Simulation summary

nitrogen vacancy near the SiO₂/GaN(11̄00) interface, 4.4 Å into the GaN from interface 2, site bonded to 4 Ga | hybrid DFT (HSE06) (remark: one site in one model; this method missed its lab check) | isotropic Ga-69 hyperfine coupling of the atom with the most spin (charge state 0): 937.6 MHz
Ga DB backed by three As atoms near the GaAs(110)/HfO₂ interface, depth 0.9 Å in GaAs, interface 2 = lower (110) GaAs face meeting HfO₂ | hybrid DFT (HSE06) (remark: one site in one model; this method missed its lab check) | isotropic Ga-69 hyperfine coupling of the atom with the most spin (charge state 0): 2365.8 MHz